Q: What does LC-ωPBE-D3(BJ)/SMD//B3LYP-D4 give for the cleavage of the Si–O bond by aqueous NH₂O⁻ in the Si(OSiH₃)F₂-OSiH₃ cluster model of SiO₂ (3 further explicit waters, etchant at 1 mol/L, associative path) (remark: this method missed its lab check; the change with temperature is unreliable)?
A: The log10 of the reaction rate per bond in 1/s from the Eyring equation at 80 °C with 1 M etchant is 2.7.

Task: estimate the r²SCAN-D4/SMD//B3LYP-D4 result for the aqueous cleavage of the Si-O bond of Si(CH3)3-OSi(OH)3 (a cluster model of a silylated oxide or low-k film) by HF with HCl (3 further explicit waters, etchant at 1 mol/L, its parts already together, direct path with no adduct) (remark: this method missed its lab check; the change with temperature is unreliable).
Answer: log10(k_Eyring/s⁻¹) per bond at 80 °C with 1 mol/L pre-associated etchant -2.7

Q: What does PBE0-D3(BJ)/SMD//B3LYP-D4 give for the scission of the Si–O bond in the borosilicate glass model cluster Si(OH)₃-OB(OH)₂ by aqueous HF₂⁻ (3 further explicit waters, etchant at 1 mol/L, associative path) (remark: this method missed its lab check; the change with temperature is unreliable)?
A: The log10 of the reaction rate per bond in 1/s from the Eyring equation at 80 °C with 1 M etchant is 5.3.

Q: What does ωB97M-V/C-PCM//B3LYP-D4 give for the aqueous cleavage of the Si-O bond of Si(OH)3-OSiH3 (a cluster model of SiO2) by HF2⁻ (1 further explicit water, etchant at 1 mol/L, associative path) (remark: this method missed its lab check; the change with temperature is unreliable; with so few waters the separated reactants lie too high, so the etchant seems too reactive)?
A: The log10 of the reaction rate per bond in 1/s from the Eyring equation at 80 °C with 1 M etchant is 5.3.

Task: estimate the PBE0-D3(BJ)/SMD//B3LYP-D4 result for the reaction of HF(aq) with the low-k SiOCH model cluster Si(OH)₃-CH₃ that cleaves the Si–C bond (3 further explicit waters, etchant at 1 mol/L, associative path) (remark: this method missed its lab check; the change with temperature is unreliable).
Answer: log10 of the reaction rate per bond in 1/s from the Eyring equation at 80 °C with 1 M etchant -12.2

Q: What does PBE0-D3(BJ)/SMD//B3LYP-D4 give for the aqueous cleavage of the Si-H bond of Si(NH2)3-H (a cluster model of hydrogen-rich nitride or polysilazane) by OH⁻ (3 further explicit waters, etchant at 1 mol/L, associative path) (remark: this method missed its lab check; the change with temperature is unreliable)?
A: The log10 of the reaction rate per bond in 1/s from the Eyring equation at 80 °C with 1 M etchant is 1.9.

Q: What does PBE0-D3(BJ)/SMD//B3LYP-D4 give for the aqueous cleavage of the Si-Sn bond of Si(OH)3-SnH3 (a cluster model of SiGeSn) by F⁻ (3 further explicit waters, etchant at 1 mol/L, associative path) (remark: this method missed its lab check; the change with temperature is unreliable)?
A: The log10 of the reaction rate per bond in 1/s from the Eyring equation at 80 °C with 1 M etchant is 5.2.

Q: What does PBE0-D3(BJ)/SMD//B3LYP-D4 give for Ge–Si bond cleavage in GeH₂(SiH₃)-SiH₃ (SiGe cluster model) by HF with HCl in aqueous solution (3 further explicit waters, etchant at 1 mol/L, its parts already together, direct path with no adduct) (remark: this method missed its lab check; the change with temperature is unreliable; ωB97M-V's barriers for Ge and SiGe are far above those from measured etch rates)?
A: The log10(k_Eyring/s⁻¹) per bond at 80 °C with 1 mol/L pre-associated etchant is -13.5.

Task: estimate the r²SCAN-D4/SMD//B3LYP-D4 result for the H₂O₂-induced oxidation in water of the Ga–Sb linkage in a Ga(OH)₂(H₂O)–SbH₂ cluster representing GaSb (3 further explicit waters, etchant at 1 mol/L, multistep oxidation) (remark: this method missed its lab check; the change with temperature is unreliable; B3LYP-D4 and ωB97M-V disagree, so the saddle may be misplaced; the metal has fewer neighbors than in many solids, so may react far more easily than its film; the metal may hold too few waters; ωB97M-V's barriers on metals are below measured ones).
Answer: log10 of the reaction rate per bond in 1/s from the Eyring equation at 80 °C with 1 M etchant 4.0

Q: What does LC-ωPBE-D3(BJ)/SMD//B3LYP-D4 give for the Br₂-induced oxidation in water of the In–As linkage in an InCl₂(H₂O)–AsH₂ cluster representing InAs (3 further explicit waters, etchant at 1 mol/L, one-step oxidation) (remark: this method missed its lab check; the change with temperature is unreliable; rough, as its top isn't a saddle; the metal has fewer neighbors than in many solids, so may react far more easily than its film; the metal may hold too few waters; ωB97M-V's barriers on metals are below measured ones)?
A: The log10 of the reaction rate per bond in 1/s from the Eyring equation at 80 °C with 1 M etchant is 9.4.

Task: estimate the r²SCAN-D4/SMD//B3LYP-D4 result for the aqueous cleavage of the Y-O bond of Y(OH)2(H2O)-OSi(OH)3 (a cluster model of a silicate of Y) by OH⁻ (3 further explicit waters, etchant at 1 mol/L, hydrolysis) (remark: this method missed its lab check; the change with temperature is unreliable; the metal has fewer neighbors than in many solids, so may react far more easily than its film; the metal may hold too few waters; ωB97M-V's barriers on metals are below measured ones; forms with a further bridge, which can be much lower, were left out).
Answer: log10 of the reaction rate per bond in 1/s from the Eyring equation at 80 °C with 1 M etchant 8.6

Q: What does LC-ωPBE-D3(BJ)/SMD//B3LYP-D4 give for the cleavage of the Ge–Sn bond by aqueous HF₂⁻ in the GeF₃-SnH₃ cluster model of GeSn (3 further explicit waters, etchant at 1 mol/L, associative path) (remark: this method missed its lab check; the change with temperature is unreliable; B3LYP-D4 and ωB97M-V disagree, so the saddle may be misplaced)?
A: The log10 of the reaction rate per bond in 1/s from the Eyring equation at 80 °C with 1 M etchant is -8.7.

Q: What does r²SCAN-D4/SMD//B3LYP-D4 give for the aqueous cleavage of the Si-Si bond of SiH2(OH)-Si(GeH3)3 (a cluster model of SiGe) by F⁻ (3 further explicit waters, etchant at 1 mol/L, associative path) (remark: this method missed its lab check; the change with temperature is unreliable)?
A: The log10 of the reaction rate per bond in 1/s from the Eyring equation at 80 °C with 1 M etchant is 5.5.

Q: What does DLPNO-CCSD(T)/CBS//B3LYP-D4 plus ωB97M-V/SMD solvation give for the aqueous cleavage of the Si-O bond of SiH2(OH)-OSiH3 (a cluster model of hydrogen silsesquioxane) by HF (3 further explicit waters, etchant at 1 mol/L, associative path) (remark: this method missed its lab check; the change with temperature is unreliable)?
A: The log10 of the reaction rate per bond in 1/s from the Eyring equation at 80 °C with 1 M etchant is 2.4.

Task: estimate the LC-ωPBE-D3(BJ)/SMD//B3LYP-D4 result for the breaking of the silicon-silicon bond in Si(OH)F₂-SiH₃ (a molecular model of silicon) by the OH⁻ ion in water (3 further explicit waters, etchant at 1 mol/L, associative path) (remark: this method missed its lab check; the change with temperature is unreliable).
Answer: log10 of the reaction rate per bond in 1/s from the Eyring equation at 80 °C with 1 M etchant 3.3

Task: estimate the PBE0-D3(BJ)/SMD//B3LYP-D4 result for the aqueous cleavage of the Si-O bond of Si(OSi(OH)3)2F-OSi(OH)3 (a cluster model of SiO2) by HF (3 further explicit waters, etchant at 1 mol/L, associative path) (remark: this method missed its lab check; the change with temperature is unreliable).
Answer: log10 of the reaction rate per bond in 1/s from the Eyring equation at 80 °C with 1 M etchant 3.2